compound	symmetry	method	result
Mg6CrO8	Fm-3m	r2SCAN+U	nearest neighbours (Cr–O) 1.92 Å; nearest neighbours (Mg–O) 2.09 Å
Cs2Cu(SO4)2·6H2O	P21/c	hybrid DFT (HSE06)	calculated least direct gap 4.58 eV
V2PtC	P63/mmc	DFT (r2SCAN)	resistivity times mean free path along worst axis 20.3 ×10⁻¹⁶ Ω m²
Ti4InC2	R-3m	DFT (r2SCAN)	reflectance (450 nm) 45 %; reflectance (550 nm) 46 %; reflectance (633 nm) 49 %; reflectance (650 nm) 51 %
TaAlGe	C2/c	DFT (r2SCAN)	states at the Fermi level per eV per atom of its element (Ta 5d) 0.61; states at the Fermi level per eV per atom of its element (Al 3p) 0.15; states at the Fermi level per eV per atom of its element (Ge 4s) 0.022; states at the Fermi level per eV per atom of its element (Ge 4p) 0.064
ScFe6Zn6	Immm	DFT (r2SCAN)	magnetisation 0.87 T; spin polarisation at Fermi level -58 %
BaAcSbTe	R3m	r2SCAN+rVV10 shifted to the HSE06 gap	refractive index at long wavelengths 2.90; electronic permittivity 8.43; refractive index at 589 nm 3.19; birefringence at long wavelengths 0.084; birefringence at 589 nm 0.017; onset of direct absorption at 1 per μm 1.36 eV
MgZrCuZn	F-43m	DFT (r2SCAN)	elastic constant (C11) 145 GPa; elastic constant (C12) 77.9 GPa; elastic constant (C44) 73.8 GPa
Tl2PdICl3	Amm2	r2SCAN+rVV10	mean Bader charge (Tl) 0.73 e; mean Bader charge (Pd) 0.52 e; mean Bader charge (I) -0.29 e; mean Bader charge (Cl) -0.56 e
CaIr3Sn2	P6/mmm	DFT (r2SCAN)	field gradient Vzz (Ca) 0.19 ×10²¹ V/m²; field gradient's asymmetry (Ca) 0.00; quadrupole coupling size (Ca) 0.185 MHz; highest NQR line (Ca) 0.040 MHz; field gradient Vzz (Sn) -16.8 ×10²¹ V/m²; field gradient's asymmetry (Sn) 0.00
ordered YAs0.8P0.2	I4/m	DFT (r2SCAN)	electrons per atom (filled shells, Y 4d) 1.9; electrons per atom (filled shells, As 4s) 1.5; band centre from the Fermi level (filled shells, As 4s) -10.33 eV; electrons per atom (filled shells, As 4p) 4.0; band centre from the Fermi level (filled shells, As 4p) -2.24 eV; electrons per atom (filled shells, P 3p) 4.0
Au3TaTe4	P-43m	r2SCAN with spin–orbit coupling	valence split off energy 0.25 eV; valence spin splitting 1 meV; conduction spin splitting 0.00 meV
SrNi2TeO6	R3	r2SCAN+U	Neel temperature 25 K; mean field temperature 34 K; Curie Weiss temperature -20 K; magnon bandwidth 14 meV; fastest magnon speed 3.6 km/s; slowest magnon speed 2.2 km/s
Li3Ce3TiS8	R-3m	DFT (r2SCAN)	states at the Fermi level 0.39 per eV per atom
Zr2V12P7	P-6	DFT (r2SCAN)	volume 13.4 Å³/atom
FeRh2Al3	P4/mmm	DFT (r2SCAN)	shear modulus 101 GPa; Young's modulus 251 GPa; Poisson ratio 0.24; density 7.31 g/cm³; hydrostatic bulk modulus 159 GPa; universal anisotropy index 0.49
NaBeSb	P63/mmc	DFT (r2SCAN)	elastic constant (C11) 129 GPa; elastic constant (C12) 30.1 GPa; elastic constant (C13) 7.8 GPa; elastic constant (C33) 40.9 GPa; elastic constant (C44) 13.7 GPa
RhNb3Se6	P6322	DFT (r2SCAN)	formation energy -0.92 eV/atom
Sc2Pd4GeSi	Amm2	DFT (r2SCAN)	mean Bader charge (Sc) 1.65 e; mean Bader charge (Pd) -0.87 e; mean Bader charge (Ge) -0.09 e; mean Bader charge (Si) 0.26 e
CsKCdF4	I4mm	DFT (r2SCAN)	electron density of states mass 0.52 m_e; effective density of conduction states at 300 K 9.4e+18 per cm³; distance to the next conduction band 2.70 eV; hole mass 3.0 m_e; hole density of states mass 12 m_e; effective density of valence states at 300 K 1.1e+21 per cm³
AgMoBrCl6	P1	r2SCAN+rVV10	nearest neighbours (Mo–Cl) 2.25 Å; nearest neighbours (Ag–Br) 2.48 Å
MnTi2S6	P-3m1	r2SCAN+rVV10 shifted to the HSE06 gap	refractive index at 589 nm (across c) 5.09; refractive index at 589 nm (along c) 3.69
Ba2CePaS6	P21/c	r2SCAN+rVV10 shifted to the HSE06 gap	refractive index at 589 nm (nearly perpendicular to the bc plane) 2.22; refractive index at 589 nm (at 4° from c) 2.22; refractive index at 589 nm (along b) 2.23
YAu2Si	Cmcm	DFT (r2SCAN)	electrons per atom (filled shells, Y 4d) 2.2; band centre from the Fermi level (filled shells, Y 4d) -2.99 eV; electrons per atom (filled shells, Au 5d) 9.6; band centre from the Fermi level (filled shells, Au 5d) -5.26 eV; electrons per atom (filled shells, Si 3p) 3.3; band centre from the Fermi level (filled shells, Si 3p) -3.68 eV
SrCa12Ag6	Im-3	DFT (r2SCAN)	colour CIELAB (L*) 87; colour CIELAB (a*) 0.00; colour CIELAB (b*) 7; colour CIELAB (C*) 7
Ba2YGaS5	Cmc21	r2SCAN+rVV10	electron effective mass 0.38 m_e
Pd4InSb12	Im-3	r2SCAN+rVV10	unscreened plasma energy of free electrons 3.80 eV; lowest plasmon 15.21 eV; plasmonic quality −ε1/ε2 at 633 nm 0.09; sunlight absorbed by an opaque piece 37 %; daylight through a 10 nm film 19 %; mean interband ε2 from 800 to 2500 nm 44
FrRb2I3	P-3m1	r2SCAN+rVV10	energy above hull 21 meV/atom; density 4.11 g/cm³; formation energy with spin-orbit coupling -1.687 eV/atom
TlAgBaF6	P312	r2SCAN shifted to the HSE06 gap	refractive index at long wavelengths 1.53; electronic permittivity 2.35; refractive index at 589 nm 1.55; birefringence at long wavelengths 0.020; birefringence at 589 nm 0.023; Abbe number 42
ordered Hf2In0.5Ga0.5C	P-6m2	DFT (r2SCAN)	states at the Fermi level 0.24 per eV per atom
FeAlTeO6	P-31c	r2SCAN+U	mean Bader basin volume (Fe) 8.0 Å³; mean Bader basin volume (Al) 3.1 Å³; mean Bader basin volume (Te) 8.3 Å³; mean Bader basin volume (O) 12.1 Å³
Ba2Pd	Pnma	DFT (r2SCAN)	states at the Fermi level per eV per atom of its element (Ba 5d) 0.86; states at the Fermi level per eV per atom of its element (Pd 4d) 0.10